4H-SiC (P63mc, no. 186), Ge–H complex (Ge(Si)–H(i)), 4H polytype, charge +1, on the Si site with 4 C at 1.89 to 1.90 Å, atom: Si with 4 C at 1.84 to 2.03 Å, 1.8 Å from the defect
functional: r²SCAN
QTAIM atomic charge of Si in the ground state: 2.76 e
shift in the QTAIM atomic charge of Si from its value in the defect-free crystal: -0.01 e

β-Si3N4, Mg–vacancy complex (Mg(Si)–V(N)), charge state -1, at the N site with 3 Si neighbors at 1.73 Å
functional: r²SCAN
remark: the vacancy's electrons may be shared out unevenly
mean Bader charge on 2 Si atoms at 2.2 Å from the defect centre: 2.25 e
Q_N (Bader, single atom at r = 2.3 Å from the defect centre): -2.27 e
mean Bader charge on 2 N atoms at 2.4 Å from the defect centre: -2.29 e
Q_N (Bader, single atom at r = 2.6 Å from the defect centre): -2.30 e
mean Bader charge on 2 N atoms at 3.0 Å from the defect centre: -2.32 e
mean Bader charge on 2 Si atoms at 3.1 Å from the defect centre: 3.09 e

Ru(0001), with a quarter layer of O in hcp hollows (2×2), Si atom (bonded to 2 N and 2 C) of intact adsorbed SiMe2(NMe2)2, coverage 0.99 per nm²
functional: r2SCAN on r2SCAN+rVV10 geometries
remark: the hole is probably overscreened in this small cell
Bader charge of Si with the core hole (hole charge included): 2.47 e
change in adsorbate Bader electron population from the ground state to the core-hole state (overestimates electron transfer): 0.43

clean Si-Co-Si trilayer-terminated CoSi2(111), Si atom (bonded to O and 3 C) of intact adsorbed SiMe3(OH), at a coverage of 0.91/nm²
functional: r2SCAN on r2SCAN+rVV10 geometries
remark: the hole is probably overscreened in this small cell
Bader charge of Si with the core hole (hole charge included): 2.10 e
change in adsorbate Bader electron population from the ground state to the core-hole state (overestimates electron transfer): 0.40

α-quartz SiO2 (P3221, no. 154), C–F complex (C(Si)–F(O)), in the q = -1 charge state
functional: r²SCAN
Q_Si (Bader, single atom at r = 3.6 Å from the defect centre): 3.23 e
Q_O (Bader, single atom at r = 3.7 Å from the defect centre): -1.61 e
Q_O (Bader, single atom at r = 3.8 Å from the defect centre): -1.62 e
Q_Si (Bader, single atom at r = 3.9 Å from the defect centre): 3.23 e
Q_Si (Bader, single atom at r = 4.2 Å from the defect centre): 3.22 e

Si(100)-(2×1), with one Cl on each dimer atom, surface Si atom (bonded to Cl and 2 Si, and to C of the adsorbate; 1.7 Å below the adsorbate-free surface's top heavy atom) beside reacted acetone (inserted into a surface Si-Si bond), coverage 0.85 per nm²
functional: r2SCAN on r2SCAN+rVV10 geometries
remark: other products may be lower
Q_Bader of Si (ground state): 1.31 e
Bader charge of Si with the core hole (hole charge included): 0.19 e

bare (010) surface of NiSi (space group Pnma, b < a and b < c), Si atom (bonded to 2 H and 2 Cl, and to Si of the surface) of intact adsorbed SiH2Cl2, at a coverage of 0.89/nm²
functional: r2SCAN on r2SCAN+rVV10 geometries
remark: the thin slab distorts; the surface is metastable, as it has a lower form; at best metastable, as a reacted form is lower
Q_Bader of Si (ground state): 1.70 e
Bader charge of Si with the core hole (hole charge included): 0.69 e
change in adsorbate Bader electron population from the ground state to the core-hole state (overestimates electron transfer): 1.00

ZrSiO4 (I41/amd), P on Si's site, charge +1, atom: Si with 4 O at 1.62 to 1.63 Å, 3.6 Å from the defect
functional: r²SCAN
QTAIM atomic charge of Si in the ground state: 3.19 e
shift in the QTAIM atomic charge of Si from its value in the defect-free crystal: 0.00 e